First-principles data

a shorted capacitor of polar (Pca21) Hf0.5Zr0.5O2 (001) between Ti-ended TiN(111) electrodes, 8 cation planes thick, ordered alloy, rock-salt TiN strained to fit the film, abrupt single-domain model, polarization counted from cubic fluorite, polarized from bottom to top, with one O vacancy between cation planes 1 and 2 from the bottom, on a site that is threefold in the bulk, one per 79 Å², neutral cell; spin-polarized r2SCAN+rVV10 on geometries relaxed without spin (remark: not checked against measurements; the film became distorted at an interface); vacancy formation energy (relative to O2 at 0 K, uncorrected) 6.29 eV
Pca2_1 Hf0.5Zr0.5O2(111) ferroelectric capacitor with Rh(111) electrodes under short-circuit boundary conditions, 6 cation planes thick, ordered alloy, fcc Rh strained to fit the film, abrupt single-domain model, polarization counted from cubic fluorite, polarized from bottom to top, with one O vacancy just above cation plane 5 from the bottom (by its place in the cubic fluorite), on a site that is fourfold in the bulk, one per 45 Å², neutral cell; r2SCAN+rVV10 (remark: not checked against measurements); vacancy formation energy (relative to O2 at 0 K, uncorrected) 5.83 eV; number of electrons that the defect gives the bottom electrode's own atoms (Bader) 0.11; number of electrons that the defect gives the top electrode's own atoms (Bader) 0.52
(001)-oriented polar orthorhombic Hf0.5Zr0.5O2 (space group Pca2_1) between short-circuited (110)-oriented molybdenum electrodes, 8 cation planes thick, ordered alloy, bcc Mo strained to fit the film, abrupt single-domain model, polarization counted from cubic fluorite, polarized from bottom to top, with one O vacancy between cation planes 2 and 3 from the bottom, on a site that is threefold in the bulk, one per 79 Å², neutral cell; RPBE on r2SCAN+rVV10 geometries (remark: not checked against measurements); vacancy formation energy (relative to O2 at 0 K, uncorrected) 5.63 eV
a shorted capacitor of polar (Pca21) Hf0.5Zr0.5O2 (111) between Pt(111) electrodes, 6 cation planes thick, ordered alloy, fcc Pt strained to fit the film, abrupt single-domain model, polarization counted from cubic fluorite, polarized from bottom to top, with one O vacancy in the outermost layer at the bottom interface, one per 45 Å², neutral cell; PBEsol with a finer k-mesh on r2SCAN+rVV10 geometries (remark: not checked against measurements; an electrode reconstructed); vacancy formation energy (relative to O2 at 0 K, uncorrected) 2.35 eV
(111)-oriented polar orthorhombic HfO2 (space group Pca2_1) between short-circuited (0001)-oriented ruthenium electrodes, 6 cation planes thick, hcp Ru strained to fit the film, abrupt single-domain model, polarization counted from cubic fluorite, polarized from bottom to top, with one O vacancy in the outermost layer at the bottom interface, one per 45 Å², neutral cell; RPBE on r2SCAN+rVV10 geometries (remark: not checked against measurements); vacancy formation energy (relative to O2 at 0 K, uncorrected) 3.17 eV
(111)-oriented polar orthorhombic ZrO2 (space group Pca2_1) between short-circuited (0001)-oriented ruthenium electrodes, 6 cation planes thick, hcp Ru strained to fit the film, abrupt single-domain model, polarization counted from cubic fluorite, polarized from bottom to top, with one O vacancy in the outermost layer at the bottom interface, one per 46 Å², neutral cell; r2SCAN+rVV10 (remark: not checked against measurements); vacancy formation energy (relative to O2 at 0 K, uncorrected) 3.78 eV; number of electrons that the defect gives the bottom electrode's own atoms (Bader) 0.86; number of electrons that the defect gives the top electrode's own atoms (Bader) 0.02
short-circuited metal-ferroelectric-metal capacitor with (001)-oriented Pca21 Hf0.5Zr0.5O2 and RhAl(110) electrodes, 8 cation planes thick, ordered alloy, CsCl-type RhAl strained to fit the film, abrupt single-domain model, polarization counted from cubic fluorite, polarized from bottom to top, with one O vacancy in the outermost layer at the top interface, one per 79 Å², neutral cell; r2SCAN+rVV10 (remark: not checked against measurements); vacancy formation energy (relative to O2 at 0 K, uncorrected) 4.28 eV; number of electrons that the defect gives the bottom electrode's own atoms (Bader) 0.01; number of electrons that the defect gives the top electrode's own atoms (Bader) 0.84
(111)-oriented polar orthorhombic Hf0.5Zr0.5O2 (space group Pca2_1) between short-circuited (0001)-oriented ruthenium electrodes, 6 cation planes thick, ordered alloy, hcp Ru strained to fit the film, abrupt single-domain model, polarization counted from cubic fluorite, polarized from bottom to top, with one O vacancy just above cation plane 5 from the bottom (by its place in the cubic fluorite), on a site that is threefold in the bulk, one per 45 Å², neutral cell; LDA on r2SCAN+rVV10 geometries (remark: not checked against measurements); vacancy formation energy (relative to O2 at 0 K, uncorrected) 5.41 eV